Computed values

Q: What does MACE-MPA-0+D3(BJ) (machine-learned potential) give for mercuric sulfate (HgSO4) in F-43m, no. 216 (remark: without LO-TO splitting)?
A: The top optical phonon is 1054 cm-1.